Simulation summary

According to DFT-HSE06, Rh on Si's site in diamond cubic Si in Fd-3m (charge 0, spin 1/2, about C3v symmetry, nucleus: Si with 4 Si at 2.35 to 2.36 Å, 6.06 Å from the atom with the most spin, mean of 3 alike) (remark: sensitive to the k-mesh) has a Voronoi spin population of the atom of 0.039 electrons, a N_s↑ − N_s↓ in the atom's PAW sphere of 0.004 electrons, a p-projected spin magnetization within the atom's PAW sphere of 0.014 electrons and a d-orbital spin population in the atom's PAW sphere of 0.001 electrons.